Task: estimate the GGA-PBEsol result for Be8CoIrAl2 [P-4m2] (1/1 superlattice).
Answer: transverse wave speed cT in a polycrystalline solid 5.412 km s⁻¹ and θD from elastic constants 847.7 K